First-principles data

Y<sub>3</sub>Sc<sub>2</sub>Sn<sub>3</sub> (P6<sub>3</sub>/mcm) | r2SCAN meta-GGA | site-projected magnetic moment of Y: 0.05 μB | site-projected magnetic moment of Sc: 0.15 μB
BaMgBiF (P4/nmm) | r2SCAN+rVV10 | energy spacing of the two uppermost valence bands: 0.00 eV
Hg2BrCl (I4mm) | r2SCAN+SOC | r2SCAN gap with SOC: 2.39 eV
Al (R-3m) | r2SCAN meta-GGA | absorptive part of the interband relative permittivity at 0.5 eV: 137 | absorptive part of the interband relative permittivity at 0.75 eV: 114 | absorptive part of the interband relative permittivity at 1 eV: 72 | absorptive part of the interband relative permittivity at 1.25 eV: 79 | absorptive part of the interband relative permittivity at 1.5 eV: 49 | absorptive part of the interband relative permittivity at 2 eV: 17